DFT results

## the gas-phase reaction SiH3N(C(CH3)(NCH(CH3)2))(CH(CH3)2) → SiH3N(C(CH3)(NCH(CH3)2))(CHCH3) + CH3
PBE0-D3(BJ) results
remark: not checked against measurements
Δ_rH(298 K): 299.3 kJ/mol
reaction entropy change, ΔS_r, at 298 K and 1 bar: 179 J/(mol K)

## m-HfO2, Co interstitial (Co_i), N↑ − N↓ equivalent to 2 μB at q = +1 and 1 μB at q = 0, higher-lying local minimum at q = 0
DD-r2SCAN results
remark: a lower electronic state was found; such values missed their lab check
E_opt (vertical), electron photoionization to the conduction band from charge 0: 2.27 eV

## an isolated pair of neutral Rb and Hg atoms, lowest electronic state found, relative to the separate atoms
scalar-relativistic LDA results
remark: not checked against measurements
interaction energy at a separation of 0.35 Å: 10051.0 eV
interaction energy at a separation of 0.4 Å: 6935.2 eV
interaction energy at a separation of 0.45 Å: 4879.7 eV
interaction energy at a separation of 0.5 Å: 3469.3 eV
interaction energy at a separation of 0.6 Å: 1872.8 eV
interaction energy at a separation of 0.7 Å: 1094.4 eV

## AlN(10-10) slab with a single H adsorbed on every top-layer N and a single NH2 on every top-layer Al, band of the skeletal bend at CH2 bonded to C and N (mixed with the antisymmetric Hf-N stretch of N bonded to two C and Hf; skeletal bend at N bonded to two C and Hf; one mode per cell) at the reacting site after the step N-H* + Hf(NEtMe)4 → N-Hf(NEtMe)3* + HNEtMe, 0.9 nm² surface cell
r2SCAN+rVV10 results
remark: not checked against measurements; noisy force constants; the product may have lower forms
infrared band strength per cell for out-of-plane polarisation: 1.7 km/mol

## Ti (space group P63/mmc, hexagonal), open [1-100] step on the (0001) surface, average over 6-fold coordinated Ti atoms (neighbors within 3.41 Å) and both alternating single-layer steps on the unreconstructed stepped (11-24) surface with 2.9 Å wide terraces
DFT (PBEsol) results
displacement Δz from the ideal bulk site along the outward normal of the vicinal surface: -0.07 Å
average relative bond-length change Δd/d_bulk: -1.5 %
mean energy of the filled d states (E_F set to zero): -0.82 eV

## gaseous AlBr2(C2H4), name: dibromo(ethylene)aluminium
ωB97M-V//ωB97X-D3(BJ) results
remark: not checked against measurements
adiabatic ionisation potential (AIP): 7.01 eV

## N in place of one Si atom 5.6 Å below the Si-terminated ZrSi2(021) surface, axes c < a < b
rev-vdW-DF2 results
remark: this method missed its lab check on pure metals
formation energy of substitutional N at the Si site relative to NH3(g) − 3/2 H2(g) and Si(s): 2.26 eV

## polar Pca2₁ phase of ZrO2 with 6.25 cat.% Ca and compensating vacancies on 3.12% of O sites, 0 GPa, Zr30Ca2O62 quasirandom supercell, single configuration
r2SCAN+rVV10 results
remark: the polar phase is strongly distorted
effective coordination number (ECN) of Ca: 6.9
mean interatomic distance from Ca to its bonded neighbors: 2.373 Å
effective coordination number (ECN) of Zr: 6.6
mean interatomic distance from Zr to its bonded neighbors: 2.143 Å
effective coordination number (ECN) of O: 3.4
mean interatomic distance from O to its bonded neighbors: 2.150 Å

## Ni(CH2CHCH2)2(ads) on NiAl(110) with Al/Ni termination
rev-vdW-DF2 results
remark: this method missed its lab check on binding energies
adsorption Gibbs free energy ΔG_ads(T, p) at T = 200 °C and p = 10 Pa, harmonic approximation: 0.37 eV
adsorption Gibbs free energy ΔG_ads(T, p) at T = 300 °C and p = 10 Pa, harmonic approximation: 0.65 eV
adsorption Gibbs free energy ΔG_ads(T, p) at T = 400 °C and p = 10 Pa, harmonic approximation: 0.92 eV

## N occupying the oxygen site in amorphous 2:3:1 In-Ga-Zn oxide, O site originally coordinated by two Ga at 1.84 and 1.85 Å and one In at 2.16 Å
DFT (r2SCAN) results
remark: a learned potential made the glass; not checked against measurements, and a related check on crystals missed; a single hole may be bound too weakly; one site in one model; the holes would rather be in the valence band
effective U of the defect: 1.08 eV

## clean CoSi2(111) with the surface stacking sequence Si/Co/Si, C atom (in C3H10AlN; bonded to 3 H and N; one of 3 alike) of reacted AlH3(NMe3) (split into C3H11AlN (on Co and Si) and H (on Co)), θ = 0.91 nm⁻²
PBEsol ΔSCF on r2SCAN+rVV10 geometries results
remark: its lab check passed, but had no case like this; other products may be lower; the hole is probably overscreened in this small cell
C 1s binding energy (referenced to the Fermi level, calibrated to one measured line): 286.74 eV

## intermediate in the aqueous cleavage of the Si-O bond of Si(CH(CH3)2)(OH)2-OSiH3 (a cluster model of a low-k film or a silane's monolayer) by HF2⁻, 3 further explicit waters, etchant at 1 mol/L, associative path; at this point: adduct
ωB97M-V/SMD//B3LYP-D4 results
Wiberg bond index (WBI) for the Si-O bond to the departing group: 0.57
intrinsic atomic orbital (IAO) charge on the Si center: 1.78 e
charge of the departing O atom in the intrinsic atomic orbital basis: -1.04 e
bond order (Wiberg) of the new Si–F linkage: 0.40

## a-InGaZnO (In:Ga:Zn = 2:1:2), In atom (neighbours O at 2.09, 2.12, 2.19, 2.24, 2.35 and 2.49 Å; nearest metal Zn at 2.97 Å; 4.72 Å from the defect) at an O vacancy (charge +1; the missing O was bonded to 1 In and 2 Ga; nearest metals Ga at 1.6 Å, Ga at 2.0 Å, In at 2.5 Å, Zn at 3.4 Å and Zn at 3.5 Å)
DFT (r2SCAN) results
remark: a learned potential made the glass; the structure isn't a minimum in HSE06; it may ionize in a larger cell; this form is never the stable one in HSE06
spin-up minus spin-down s-electron count in the atomic PAW sphere: 0.002 electrons
p-electron spin moment of the atom within its PAW sphere: 0.001 electrons
d spin density integrated over the atom's PAW sphere: 0.000 electrons

## Si28B24N54C8H10 model of amorphous SiBCN with 8 at.% hydrogen, reaction Si-N + HF → Si-F + H-N of one molecule with one Si-N bond, for the bond that gave the lowest TS in the search
PBE0-D3(BJ) on r2SCAN+rVV10 geometries results
remark: barely checked against measurements; the glass is a bond-switching model; this glass's gap and easiest reactions may be those of defects; probably about 0.2 eV too low, to judge by coupled cluster on molecules; the molecule may have easier ways to react; the attacked bond doesn't fully break
transition-state energy above the molecule's lowest state beside the bond: 0.21 eV

## amorphous In-Ga-Zn oxide (In:Ga:Zn = 1:2:1), Ga atom (bonded to 4 O at 1.83 to 1.87 Å), defect-free, quenched sample 2
LAK on r2SCAN geometries results
remark: such values missed their lab check; a learned potential made the glass
NQCC C_Q for Ga-71: -14.7 MHz

## CH3C(CH2)O_ads on copper (111)
RPBE//rev-vdW-DF2 results
remark: the same calculation in rev-vdW-DF2 missed its lab check
formation energy referenced to gas-phase CH4, H2O and H2: 4.32 eV